Computed values

Formula	Symmetry	Case	Functional	Result
CdGaSiN3	Cc	on the lattice of ZnGaSiN3	HSE06+BSE	R at 589 nm 16.03 %; index of refraction at 589 nm 2.335
orthorhombic ordered Hf0.5Ti0.5Si2	F222, no. 22	biaxially strained by -1.2% in the (001) plane	DFT (PBEsol)	volume per atom 15 Å³/atom